GFN1-xTB (tight binding) gives CSi7 (space group R3) (-1.5% uniaxial strain along [11-20]) a D(E) averaged from about 0.2 eV below to about 0.2 eV above EF of 0.152 states/eV per atom, a strain energy per atom of 1.495 meV/atom and a uniaxial stress (tension positive) of -1.755 GPa.

DFT-PBEsol gives Cu7 Ir1 (space group #123) (under uniaxial strain of -0.75% in the [110] direction) a D(E) averaged from about 0.2 eV below to about 0.2 eV above EF of 0.456 states/eV per atom, a strain energy per atom of 0.368 meV/atom and a uniaxial stress (tension positive) of -1.342 GPa.

DFT-PBE predicts that NbNiAl2 (space group I-4m2) (+3% biaxial strain in the (001) plane, other dimensions held) has a D(E) averaged from about 0.2 eV below to about 0.2 eV above EF of 0.874 states/eV per atom, a strain energy per atom of 25.32 meV/atom and a mean in-plane stress (negative in compression) of 8.457 GPa.

DFT-PBEsol gives Sn2NS (space group P4/mmm) a D(E) averaged from about 0.2 eV below to about 0.2 eV above EF of 0.634 states/eV per atom, a GH of 29.82 GPa, an E_VRH of 79.06 GPa, a c11 of 116.3 GPa, a c12 of 74.35 GPa and a c13 of 41.75 GPa.